RbK2AgO2 (space group I4/mmm, #139); HSE12s; calculated band gap: 2.76 eV
Sm2ZnGa (space group P4/mmm, #123); DFT-PBEsol; elastic constant C12: 35.52 GPa; elastic constant C13: 37.83 GPa; elastic constant C33: 63.05 GPa; elastic constant C44: 43.41 GPa; largest spin moment on one atom: 5.647 μB; Poisson's ratio (Hill average): 0.253
Na2LiAu3C6 (space group R32, #155); DFT-r2SCAN; volume: 19.3 Å³ per atom
cadmium indium sulfide (space group I-42m, #121), +1.5% shear, axes [001] and [100]; DFT-HSE06; calculated smallest direct gap: 2.356 eV [observed: unstrained CdIn2S4 (Fd-3m): smallest direct gap 2.47 eV (300 K, photovoltaic effect)]
MgY3Ga2 (space group P4/mmm); DFT-HSE06; density of states within about 0.4 eV of the Fermi level: 0.485 states/eV per atom
TiPt2Se4Te2 (space group P-3m1, #164), uniaxially strained by +2% along [11-20], zero transverse strain; r2SCAN+D3(BJ) (remark: without LO-TO splitting); top optical phonon: 269 cm⁻¹
SrPbN2 (space group I-42d, #122); DFT-PBEsol; energy of formation: 0.02 eV per atom
Ti2PtAl5 (space group Cmmm, #65); DFT-PBEsol; resistivity at 300 K: 15.4 μΩ cm
FeAu7 (space group Fm-3m, #225); EAM (force field) (remark: not the ground state); lowest optical phonon at the zone centre (negative if imaginary): 53.03 cm⁻¹
LaGaIn2O6 (space group R-3, #148); QSGW; calculated smallest direct gap: 5.298 eV
AgAl7 (space group P4/mmm); r2SCAN+SOC; volume: 16.2 Å³ per atom
Rb2CaSnO4 (space group P2/m); DFT-HSE06; calculated band gap: 3.57 eV
GaAl2As3 (space group P3m1, #156), +0.8% equibiaxial strain in (11-20); DFT-PBEsol; lowest optical phonon at the zone centre (negative if imaginary): 58.34 cm⁻¹; mean lattice thermal conductivity at 300 K: 34.94 W/(m K); lattice thermal conductivity across the c axis at 300 K: 38.59 W/(m K); lattice thermal conductivity along the c axis at 300 K: 27.63 W/(m K); mean lattice thermal conductivity at 300 K with a single isotope of each element: 35.23 W/(m K)
cubic calcium metasilicate perovskite (space group Pm-3m, #221), biaxially strained by +4.5% in the (110) plane, cell otherwise fixed; DFT-HSE06; calculated band gap: 4.36 eV
CuIn (space group P63/mmc, #194), uniaxially strained by +3% along [1-100], zero transverse strain; DFT-PBEsol (remark: without LO-TO splitting); top optical phonon: 239 cm⁻¹
Cs2AlCl5 (space group P4/mmm, #123); PBEsol+D3(BJ); calculated smallest direct gap: 3.888 eV
Fr2NbOF5 (space group I4mm, #107), -1.5% [100] uniaxial strain; DFT-r2SCAN; lattice constant c: 9.959 Å; density: 5.234 g/cm³; mean distance to the nearest neighbour: 2.212 Å; shortest distance from F to its first shell of neighbours: 1.955 Å; longest distance from F to its first shell of neighbours: 2.089 Å; mean transverse strain: 0.576 %
MgZrIrIn (space group F-43m, #216), +3% equibiaxial strain in (001); r2SCANh; calculated smallest direct gap: 1.977 eV; energy relative to the unstrained cell: 12.59 meV/atom; mean in-plane stress, positive in tension: 3.963 GPa
SrLa2TiO6 (space group C2/m, #12); MACE-MPA-0+D3(BJ) (machine-learned potential); lowest optical phonon at the zone centre (negative if imaginary): -63.06 cm⁻¹
FeCuS (space group P4/nmm, #129); DFT-PBEsol; energy of formation: -0.19 eV per atom
RhPSe (space group P213, #198); GAM; volume: 17.0 Å³ per atom
ordered CdSe0.75Te0.25 (space group Cmmm, #65); DFT-HSE06; energy of formation: -0.53 eV per atom
KNa4CuO2Se (space group P4/mmm, #123); DFT-PBEsol; calculated band gap: 1.44 eV
MnMo4 (space group R-3m, #166); PET-OMat-S (machine-learned potential) (remark: not the ground state); bulk modulus: 220 GPa
CsVOBr2Cl2 (space group C2, #5); PET-OMAD-S (machine-learned potential); volume: 28.9 Å³ per atom
ordered Zn0.5Cd0.5O (space group P4/mmm, #123), +2.4% [001] uniaxial strain; DFT-HSE06 (remark: without LO-TO splitting); top optical phonon: 442 cm⁻¹
Ba2LaRuO6 (space group R-3, #148), uniaxially strained by +2% along [0001], zero transverse strain; mBJ (remark: not the ground state); net moment: 0.30 μB per atom
Zr3In (space group Pm-3n); PET-OMAD-S (machine-learned potential) (remark: without LO-TO splitting); top optical phonon: 202 cm⁻¹
InAlSb2 (space group P-4m2), +1% biaxial strain in the (001) plane; DFT-PBEsol; volume: 31.9 Å³ per atom
barium thioaluminate (space group I422, #97); DFT-r2SCAN; shear modulus (Hill average): 21.68 GPa; Young's modulus (Hill average): 54.26 GPa; elastic constant C11: 58.00 GPa; elastic constant C12: 19.44 GPa; elastic constant C13: 18.49 GPa
ordered In0.25Ga0.75As0.5Sb0.5 (space group Amm2, #38), at 2 GPa; DFT-r2SCAN; lattice constant a: 4.216 Å; lattice constant b: 8.391 Å; lattice constant c: 11.93 Å; density: 5.644 g/cm³; mean distance to the nearest neighbour: 2.528 Å; shortest distance from Ga to its first shell of neighbours: 2.462 Å
CdSnBiSb (space group I212121); DFT-PBEsol; volume: 35.8 Å³ per atom